Q: What does ωB97M-V//PBE0-D3(BJ) give for gaseous IrHBr2?
A: The E(BS singlet) − E(triplet) is 21.0 kJ mol⁻¹.

Task: estimate the rev-vdW-DF2 result for C2(ads) on Al3Ta(110) with Al termination.
Answer: Bader charge on the adsorbate (net) -2.83 e, ΔΦ upon adsorption (1 adsorbate per 1.4 nm²) 0.30 eV and top harmonic vibrational frequency of the adsorbed species 1166 1/cm

Q: What does r2SCAN+rVV10 give for one Sb atom on free-standing graphene with a divacancy whose 4 rim atoms each carry one H (at the transition state for passing through)?
A: The out-of-plane distance from the center plane of the sheet is 0.00 Å, the Bader charge on the Sb atom is 1.24 e, the Hirshfeld-partitioned spin magnetization on Sb is 0.76 μB, the total spin moment M_tot is 1 μB, the shortest Sb–C distance d_min is 2.19 Å and the deformation energy of the sheet is 6.12 eV.

Q: What does transition-state theory on ωB97M-V//r2SCAN+rVV10 give for the reaction N-H* + Ge2H6 → N-GeH2(GeH3)* + H2 on amorphous Si3N4 with surface densities of 4.3 NH2 and 4.3 NH per nm² (in-plane cell area 1.16 nm², pressure of the gas 10 Pa) (remark: r2SCAN+rVV10 missed its lab check on sticking probabilities; its edge-sharing tetrahedra may be unusually reactive; one patch of a glass that a learned potential made; the slab has a lower form; with estimated vibrations)?
A: The log10 of the net rate per site in s⁻¹ at 150 °C, for this reaction in the absence of competing ones is -16.9, the log10 of the net rate per site in s⁻¹ at 250 °C, for this reaction in the absence of competing ones is -13.5, the log10 of the net rate per site in s⁻¹ at 350 °C, for this reaction in the absence of competing ones is -11.2 and the log10 of the net rate per site in s⁻¹ at 450 °C, for this reaction in the absence of competing ones is -9.5.

Task: estimate the harmonic transition-state theory on r2SCAN+rVV10//rev-vdW-DF2 result for the dissociation of adsorbed MoO2Cl2 into adsorbed MoO2Cl and Cl on Si-precovered Mo(110) (10.7 Si atoms per nm²) (in-plane cell area 1.12 nm²) (remark: the same calculation in rev-vdW-DF2 missed its lab check on clean surfaces' barriers; an adsorbed state may be short-lived; may be too fast, as any rise to the separated fragments isn't counted).
Answer: 200 °C forward rate constant, log10(k/s⁻¹) 9.3, 300 °C forward rate constant, log10(k/s⁻¹) 9.9 and 400 °C forward rate constant, log10(k/s⁻¹) 10.3

Q: What does HSE06-D3(BJ) on r2SCAN+rVV10 geometries give for an antiparallel bilayer of HfSe2 on ZrSe2 in AbC CbA stacking (stacking listed bottom to top, anions in uppercase, layers strained to a common in-plane lattice constant) (remark: not checked against measurements; sensitive to the layer spacing, which this method didn't relax)?
A: The stacking energy with respect to AbC AcB is 116.30 meV per unit cell.

Task: estimate the optB88-vdW//rev-vdW-DF2 result for the dissociation of adsorbed SiCl into adsorbed Cl and Si on Ni(111) (remark: the same calculation in rev-vdW-DF2 missed its lab check).
Answer: forward barrier Ea,fwd, referenced to the adsorbed reactant 0.64 eV

Task: estimate the HSE result for P on O's site in monoclinic HfO2 in P21/c (charge +2, spin 1/2, on the O site with 3 Hf at a mean 2.08 Å, about C1 symmetry, nucleus: P with 1 O at 1.69 Å and 3 Hf at 2.50 to 2.82 Å, part of the defect and with the most spin) (remark: this charge is never the stable one; the isotropic part lacks core polarization).
Answer: isotropic hfcc a(³¹P) 231 MHz and dipolar ³¹P hyperfine coupling T (A∥ = A_iso + 2T) 229 MHz

Task: estimate the r2SCAN with HSE06 band edges result for Ge-site P (P_{Ge}) in rutile GeO2 in P42/mnm (each chemical potential set to the energy per atom of the pure element) (remark: not checked against measurements).
Answer: defect formation energy with EF halfway between the VBM and CBM -0.33 eV and preferred defect charge q with the electron chemical potential at mid-gap 1 e

Task: estimate the ωB97M-V//PBE0-D3(BJ) result for the gas-phase reaction ScCl3(OMe2) → ScCl3 + Me2O (remark: not checked against measurements).
Answer: BDE_298 144.0 kJ mol⁻¹, ΔGr at 298 K and 1 bar 101 kJ mol⁻¹, ΔGr at 500 K and 1 bar 70 kJ mol⁻¹ and ΔGr at 700 K and 1 bar 40 kJ mol⁻¹

Q: What does r2SCAN+rVV10 give for (diethylamino)trimethylsilane adsorbed on bare W(110) (1.13 nm² cell)?
A: The Δμ per cell on adsorption (positive for positive end outward) is 0.96 e Å, the adsorbate-induced work function shift is -1.54 eV, the adsorption-energy ZPE correction is -0.04 eV and the harmonic ΔS of adsorption at 250 °C and 1 bar is -210 J/(mol K).

Task: estimate the ωB97M-V//ωB97X-D3(BJ) result for gaseous W(OMe) (name: methoxotungsten) (remark: not checked against measurements; a ground state's spin is unsure).
Answer: first vertical ionization energy 7.25 eV, adiabatic ionisation energy 7.18 eV, VEA 0.54 eV and AEA 0.74 eV